Q: What does B2GP-PLYP-D3(BJ)//ωB97X-D3(BJ) give for the gas-phase dissociative ionization e⁻ + HfCl3(OMe) → HfCl3 + OCH3⁺ (rearranged) + 2 e⁻ (remark: not checked against measurements)?
A: The thermochemical threshold energy at 0 K is 12.65 eV.

Q: What does B2GP-PLYP-D3(BJ)//ωB97X-D3(BJ) give for gas-phase negative ion formation via e⁻ + SnFCl3 → SnCl3 + F⁻ (remark: not checked against measurements)?
A: The thermochemical threshold energy at 0 K is 1.18 eV.

Q: What does B2GP-PLYP-D3(BJ)//ωB97X-D3(BJ) give for the gas-phase ion-pair formation e⁻ + Sn(OMe)2 → Sn(OMe)⁺ + OCH3⁻ + e⁻ (remark: not checked against measurements)?
A: The thermochemical threshold energy at 0 K is 8.41 eV.

Task: estimate the PBE0-D3(BJ)//ωB97X-D3(BJ) result for TaCl3⁻ formation through loss of neutral OH in DEA to gaseous TaCl3(OH) (remark: not checked against measurements; a ground state's spin is unsure).
Answer: thermochemical threshold energy at 0 K 3.43 eV

Task: estimate the ωB97M-V//ωB97X-D3(BJ) result for the gas-phase dissociative electron attachment e⁻ + TaCl4(NHtBu) → TaCl3(NHtBu) + Cl⁻ (remark: not checked against measurements).
Answer: thermochemical threshold energy at 0 K 0.06 eV

Task: estimate the ωB97M-V//ωB97X-D3(BJ) result for the gas-phase dissociative electron attachment e⁻ + GeH2F2 → GeH2F + F⁻ (remark: not checked against measurements).
Answer: thermochemical threshold energy at 0 K 2.15 eV

Q: What does PBE0-D3(BJ)//ωB97X-D3(BJ) give for the gas-phase dissociative ionization e⁻ + GeMe(OMe)3 → Ge(OMe)3 + CH3⁺ + 2 e⁻ (remark: not checked against measurements)?
A: The thermochemical threshold energy at 0 K is 13.32 eV.

Q: What does B2GP-PLYP-D3(BJ)//ωB97X-D3(BJ) give for dissociative ionization of gaseous ZrFCl2 into ZrCl2 + F⁺ + 2 e⁻ by electron impact (remark: not checked against measurements)?
A: The thermochemical threshold energy at 0 K is 24.18 eV.

Task: estimate the r2SCAN-D4//ωB97X-D3(BJ) result for the gas-phase ion-pair formation e⁻ + EtCHO → CH2CHO⁻ + CH3⁺ + e⁻ (parent molecule: propanal) (remark: not checked against measurements).
Answer: thermochemical threshold energy at 0 K 11.62 eV

Q: What does r2SCAN-D4//ωB97X-D3(BJ) give for the gas-phase ion-pair formation e⁻ + Co(SiH3) → Co⁺ + SiH3⁻ + e⁻ (remark: not checked against measurements)?
A: The thermochemical threshold energy at 0 K is 9.11 eV.

Q: What does ωB97M-V//ωB97X-D3(BJ) give for gas-phase negative ion formation via e⁻ + TeOF3 → TeOF2 + F⁻ (remark: not checked against measurements)?
A: The thermochemical threshold energy at 0 K is -1.41 eV.

Task: estimate the CCSD(T)//ωB97X-D3(BJ) result for the gas-phase dissociative ionization e⁻ + MoCl2Br2 → MoCl2Br + Br⁺ + 2 e⁻ (remark: not checked against measurements; some of this molecule's thresholds have a large triples correction).
Answer: thermochemical threshold energy at 0 K 14.44 eV

Task: estimate the ωB97M-V//ωB97X-D3(BJ) result for the gas-phase dissociative electron attachment e⁻ + CoCp → Co⁻ + Cp (remark: not checked against measurements).
Answer: thermochemical threshold energy at 0 K 2.08 eV

Q: What does PBE0-D3(BJ)//ωB97X-D3(BJ) give for the gas-phase dissociative electron attachment e⁻ + Ta(NtBu)H → Ta(NtBu)⁻ + H (remark: not checked against measurements; a ground state's spin is unsure; lacks the spin-orbit correction)?
A: The thermochemical threshold energy at 0 K is 2.04 eV.

Q: What does PBE0-D3(BJ)//ωB97X-D3(BJ) give for the gas-phase dissociative ionization e⁻ + V(vinyl)Cl3 → V(vinyl)Cl2⁺ + Cl + 2 e⁻ (remark: not checked against measurements; a ground state's spin is unsure)?
A: The thermochemical threshold energy at 0 K is 11.48 eV.

Q: What does ωB97M-V//ωB97X-D3(BJ) give for Pt(CO)2(PH3)⁻ formation through loss of neutral CO in DEA to gaseous Pt(CO)3(PH3) (remark: not checked against measurements)?
A: The thermochemical threshold energy at 0 K is 0.05 eV.

Q: What does r2SCAN-D4//ωB97X-D3(BJ) give for the gas-phase dissociative electron attachment e⁻ + AlCl2(OPh) → AlCl(OPh) + Cl⁻ (remark: not checked against measurements)?
A: The thermochemical threshold energy at 0 K is 1.35 eV.

Q: What does ωB97M-V//ωB97X-D3(BJ) give for RhCl⁻ formation through loss of neutral NH2 in DEA to gaseous RhCl(NH2) (remark: not checked against measurements; a ground state's spin is unsure; spin-contaminated)?
A: The thermochemical threshold energy at 0 K is 0.86 eV.

Q: What does B2GP-PLYP-D3(BJ)//ωB97X-D3(BJ) give for the gas-phase ion-pair formation e⁻ + GeCl3(dmae) → GeCl2(dmae)⁺ + Cl⁻ + e⁻ (dmae: 2-dimethylaminoethoxo) (remark: not checked against measurements)?
A: The thermochemical threshold energy at 0 K is 5.81 eV.

Q: What does PBE0-D3(BJ)//ωB97X-D3(BJ) give for the gas-phase dissociative electron attachment e⁻ + GaMe2(iBu) → GaMe(iBu)⁻ + CH3 (remark: not checked against measurements)?
A: The thermochemical threshold energy at 0 K is 2.14 eV.

Q: What does PBE0-D3(BJ)//ωB97X-D3(BJ) give for gas-phase RuBr2(CO)⁺ production via e⁻ + RuBr2(CO)2 → RuBr2(CO)⁺ + CO + 2e⁻ (remark: not checked against measurements; a ground state's spin is unsure)?
A: The thermochemical threshold energy at 0 K is 10.68 eV.

Q: What does r2SCAN-D4//ωB97X-D3(BJ) give for the gas-phase ion-pair formation e⁻ + Sn(acac) → Sn⁺ + acac⁻ + e⁻ (acac: acetylacetonato) (remark: not checked against measurements)?
A: The thermochemical threshold energy at 0 K is 8.16 eV.

Task: estimate the B2GP-PLYP-D3(BJ)//ωB97X-D3(BJ) result for the gas-phase dissociative ionization e⁻ + Zr(NHMe)4 → Zr(NHMe)3⁺ + NHMe + 2 e⁻ (remark: not checked against measurements).
Answer: thermochemical threshold energy at 0 K 9.29 eV

Q: What does B2GP-PLYP-D3(BJ)//ωB97X-D3(BJ) give for the gas-phase dissociative ionization e⁻ + Ni(acac) → Ni + acac⁺ (rearranged) + 2 e⁻ (acac: acetylacetonato) (remark: not checked against measurements)?
A: The thermochemical threshold energy at 0 K is 12.49 eV.

Q: What does ωB97M-V//ωB97X-D3(BJ) give for the gas-phase dissociative electron attachment e⁻ + SiMe2F2 → SiMe2F⁻ + F (remark: not checked against measurements)?
A: The thermochemical threshold energy at 0 K is 5.82 eV.

Q: What does CCSD(T)//ωB97X-D3(BJ) give for the gas-phase dissociative electron attachment e⁻ + SnMe3F → SnMe3 + F⁻ (remark: not checked against measurements)?
A: The thermochemical threshold energy at 0 K is 2.05 eV.

Task: estimate the ωB97M-V//ωB97X-D3(BJ) result for the gas-phase dissociative electron attachment e⁻ + CF3SF5 → SF5CF2 + F⁻ (parent molecule: trifluoromethylsulfur pentafluoride) (remark: not checked against measurements).
Answer: thermochemical threshold energy at 0 K 1.93 eV

Task: estimate the PBE0-D3(BJ)//ωB97X-D3(BJ) result for the gas-phase dissociative electron attachment e⁻ + ZrCp(NMe2)3 → ZrCp(NMe2)2⁻ + NMe2 (remark: not checked against measurements; a ground state's spin is unsure).
Answer: thermochemical threshold energy at 0 K 3.41 eV

Task: estimate the PBE0-D3(BJ)//ωB97X-D3(BJ) result for dissociative ionization of gaseous SiH(NSi2H6) into Si(NSi2H6) + H⁺ + 2 e⁻ by electron impact (remark: not checked against measurements).
Answer: thermochemical threshold energy at 0 K 16.67 eV

Q: What does B2GP-PLYP-D3(BJ)//ωB97X-D3(BJ) give for the gas-phase dissociative ionization e⁻ + InH2(NH3) → InH(NH3)⁺ + H + 2 e⁻ (remark: not checked against measurements)?
A: The thermochemical threshold energy at 0 K is 8.42 eV.

Q: What does ωB97M-V//ωB97X-D3(BJ) give for the gas-phase dissociative electron attachment e⁻ + AlBr3(NHMe2) → AlBr3⁻ + HNMe2 (remark: not checked against measurements)?
A: The thermochemical threshold energy at 0 K is 0.39 eV.

Task: estimate the ωB97M-V//ωB97X-D3(BJ) result for CF3CFCF2CF2CF3⁻ formation by electron attachment to gas-phase C5F12 with loss of a neutral fluorine atom (parent molecule: perfluoropentane) (remark: not checked against measurements).
Answer: thermochemical threshold energy at 0 K 2.12 eV